Calculated properties

[r²SCAN] Rh5VZr2 [Pbam, orthorhombic]: formation energy per atom = -0.74 eV per atom